First-principles data

Within HSE06 on r2SCAN geometries, an H atom (of a hydroxyl; nearest O at 0.992 and 1.77 Å; its O has Ga at 1.88 Å (which has 4 O), Zn at 2.06 Å (5 O)) at interstitial H (charge +1; as a hydroxyl; nearest metals Zn at 2.3 Å, Ga at 2.4 Å, Zn at 2.8 Å, In at 3.0 Å and Ga at 3.1 Å) in InGaZnO4 (amorphous) (remark: such values missed their lab check, which had only other elements; a learned potential made the glass; the structure isn't a minimum in HSE06; includes a lasting rearrangement of the glass) is found to have a ²H quadrupole coupling constant C_Q of 0.219 MHz and an EFG tensor asymmetry of 0.03.
Within LAK on r2SCAN geometries, an H atom (neighbours Zn at 1.61 Å (which has 3 O), Zn at 1.86 Å (4 O); nearest O at 2.61 and 2.65 Å) at interstitial H (charge -1; as H on metal; nearest metals Zn at 1.6 Å, Zn at 1.9 Å, In at 2.9 Å, Zn at 3.0 Å and Zn at 3.0 Å) in amorphous indium-zinc oxide (1:3 In:Zn) (remark: such values missed their lab check, which had only other elements; a learned potential made the glass; usually not the lowest form at this charge) is found to have a ²H quadrupole coupling constant C_Q of 0.065 MHz and an EFG tensor asymmetry of 0.19.